| crystal | case | method | remark | result |
|---|---|---|---|---|
| gaseous Se(SiH3)Cl | name: chloro(silyl)selenium | binary-encounter-Bethe (BEB) theory on Hartree-Fock orbitals with an ωB97M-V threshold | not checked against measurements | peak total electron-impact ionization cross section 11.5 Å²; electron energy at the peak of the ionization cross section 62 eV |
| gaseous HCO | name: formyl radical | binary-encounter-Bethe (BEB) theory on Hartree-Fock orbitals with an ωB97M-V threshold | - | peak total electron-impact ionization cross section 3.34 Å² |
| gaseous Cu(OAc)2 | name: bis(acetato)copper | binary-encounter-Bethe (BEB) theory on Hartree-Fock orbitals with an ωB97M-V threshold | not checked against measurements; its ionization threshold is unsure; Hartree-Fock's electronic state may differ from DFT's | peak total electron-impact ionization cross section 15.4 Å²; electron energy at the peak of the ionization cross section 98 eV |
| gaseous TiI2 | name: titanium diiodide | binary-encounter-Bethe (BEB) theory on Hartree-Fock orbitals with an ωB97M-V threshold | not checked against measurements; Hartree-Fock's electronic state may differ from DFT's | peak total electron-impact ionization cross section 15.8 Å²; electron energy at the peak of the ionization cross section 50 eV |
| gaseous MgEt(OH) | name: ethyl(hydroxo)magnesium | binary-encounter-Bethe (BEB) theory on Hartree-Fock orbitals with an ωB97M-V threshold | not checked against measurements | peak total electron-impact ionization cross section 10.4 Å²; electron energy at the peak of the ionization cross section 72 eV |
| gaseous MoO2(NH2)2 | name: diamidodioxomolybdenum | binary-encounter-Bethe (BEB) theory on Hartree-Fock orbitals with an ωB97M-V threshold | not checked against measurements; Hartree-Fock's electronic state may differ from DFT's | peak total electron-impact ionization cross section 11.2 Å²; electron energy at the peak of the ionization cross section 90 eV |
| gaseous CoCl(CO) | name: carbonylchlorocobalt | binary-encounter-Bethe (BEB) theory on Hartree-Fock orbitals with an ωB97M-V threshold | not checked against measurements; Hartree-Fock's electronic state may differ from DFT's | peak total electron-impact ionization cross section 8.31 Å²; electron energy at the peak of the ionization cross section 86 eV |
| gaseous SnOF | name: fluorooxotin | binary-encounter-Bethe (BEB) theory on Hartree-Fock orbitals with an ωB97M-V threshold | - | peak total electron-impact ionization cross section 5.54 Å² |
| gaseous AgCl | name: silver monochloride | binary-encounter-Bethe (BEB) theory on Hartree-Fock orbitals with an ωB97M-V threshold | not checked against measurements; Hartree-Fock's electronic state may differ from DFT's | peak total electron-impact ionization cross section 8.85 Å²; electron energy at the peak of the ionization cross section 71 eV |
| gaseous GeHEt2 | name: diethylhydridogermanium | binary-encounter-Bethe (BEB) theory on Hartree-Fock orbitals with an ωB97M-V threshold | not checked against measurements | peak total electron-impact ionization cross section 15.2 Å²; electron energy at the peak of the ionization cross section 68 eV |
| gaseous AlF3(NHMe2) | name: (dimethylamine)trifluoroaluminium | binary-encounter-Bethe (BEB) theory on Hartree-Fock orbitals with an ωB97M-V threshold | not checked against measurements | peak total electron-impact ionization cross section 11.7 Å²; electron energy at the peak of the ionization cross section 98 eV |
| gaseous MoH2Cl4 | name: tetrachlorodihydridomolybdenum | binary-encounter-Bethe (BEB) theory on Hartree-Fock orbitals with an ωB97M-V threshold | not checked against measurements; Hartree-Fock's electronic state may differ from DFT's | peak total electron-impact ionization cross section 16.8 Å²; electron energy at the peak of the ionization cross section 73 eV |
| gaseous Ta(OEt)2 | name: diethoxotantalum | binary-encounter-Bethe (BEB) theory on Hartree-Fock orbitals with an ωB97M-V threshold | not checked against measurements; Hartree-Fock's electronic state may differ from DFT's; a ground state's spin is unsure | peak total electron-impact ionization cross section 18.8 Å²; electron energy at the peak of the ionization cross section 75 eV |
| gaseous SiPh(OMe)3 | name: trimethoxy(phenyl)silane | binary-encounter-Bethe (BEB) theory on Hartree-Fock orbitals with an ωB97M-V threshold | not checked against measurements | peak total electron-impact ionization cross section 27.0 Å²; electron energy at the peak of the ionization cross section 80 eV |
| gaseous CoCl2(tmeda) | name: dichloro(tetramethylethylenediamine)cobalt | binary-encounter-Bethe (BEB) theory on Hartree-Fock orbitals with an ωB97M-V threshold | not checked against measurements; Hartree-Fock's electronic state may differ from DFT's | peak total electron-impact ionization cross section 27.8 Å²; electron energy at the peak of the ionization cross section 80 eV |
| gaseous AlOCl2 | name: dichlorooxoaluminium | binary-encounter-Bethe (BEB) theory on Hartree-Fock orbitals with an ωB97M-V threshold | not checked against measurements | peak total electron-impact ionization cross section 9.33 Å²; electron energy at the peak of the ionization cross section 76 eV |
| gaseous SnH | name: tin monohydride | binary-encounter-Bethe (BEB) theory on Hartree-Fock orbitals with an ωB97M-V threshold | - | peak total electron-impact ionization cross section 5.91 Å² |
| gaseous Zn(SMe) | name: (methanethiolato)zinc | binary-encounter-Bethe (BEB) theory on Hartree-Fock orbitals with an ωB97M-V threshold | not checked against measurements | peak total electron-impact ionization cross section 10.1 Å²; electron energy at the peak of the ionization cross section 64 eV |
| gaseous YCl | name: yttrium monochloride | binary-encounter-Bethe (BEB) theory on Hartree-Fock orbitals with an ωB97M-V threshold | not checked against measurements; Hartree-Fock's electronic state may differ from DFT's | peak total electron-impact ionization cross section 9.21 Å²; electron energy at the peak of the ionization cross section 51 eV |
| gaseous SeHPh | name: hydrido(phenyl)selenium | binary-encounter-Bethe (BEB) theory on Hartree-Fock orbitals with an ωB97M-V threshold | not checked against measurements | peak total electron-impact ionization cross section 16.8 Å²; electron energy at the peak of the ionization cross section 70 eV |
| gaseous [InF3]2 | name: indium trifluoride dimer | binary-encounter-Bethe (BEB) theory on Hartree-Fock orbitals with an ωB97M-V threshold | not checked against measurements; its ionization threshold is unsure | peak total electron-impact ionization cross section 12.1 Å²; electron energy at the peak of the ionization cross section 128 eV |
| gaseous P(vinyl)2 | name: divinylphosphorus | binary-encounter-Bethe (BEB) theory on Hartree-Fock orbitals with an ωB97M-V threshold | not checked against measurements | peak total electron-impact ionization cross section 13.0 Å²; electron energy at the peak of the ionization cross section 68 eV |
| gaseous Ga(EtCp) | name: (ethylcyclopentadienyl)gallium | binary-encounter-Bethe (BEB) theory on Hartree-Fock orbitals with an ωB97M-V threshold | not checked against measurements | peak total electron-impact ionization cross section 19.3 Å²; electron energy at the peak of the ionization cross section 72 eV |
| gaseous TaF5(thf) | name: pentafluoro(tetrahydrofuran)tantalum | binary-encounter-Bethe (BEB) theory on Hartree-Fock orbitals with an ωB97M-V threshold | not checked against measurements; Hartree-Fock's electronic state may differ from DFT's | peak total electron-impact ionization cross section 17.6 Å²; electron energy at the peak of the ionization cross section 104 eV |